Q: What does DFT-PBEsol give for Cs₂CrClBr₅ (#107) (↑↓↑↓ spin stacking of (101) planes)?
A: The net magnetic moment is 0.0 μB per atom.

Q: What does HSEsol give for NbMn₂Te₆ (#12) (biaxially strained by -0.8% in the (010) plane)?
A: The net magnetic moment is 0.7 μB per atom.

Q: What does r2SCAN+rVV10 give for LaCrS₃ (#148)?
A: The net magnetic moment is 0.0 μB per atom.

Task: estimate the OFR2 result for Fe₂WMoS₈ (#44).
Answer: net magnetic moment 0.2 μB per atom